With LDA, we obtain for a neutral Ti-on-Zn antisite (TiZn) (next to 3 Ti and 8 Zn) in TiZn6 (No. 166) (28 atoms per supercell) a density of states N(E) averaged over approximately EF ± 0.4 eV of 0.488 states/eV per atom.
Calculations on a neutral Mo vacancy (site 2 of 3) in Ta2Mo3CrC6 (P3m1) (48-atom cell) with r²SCAN+SOC yield a density of states N(E) averaged over approximately EF ± 0.4 eV of 0.447 states/eV per atom.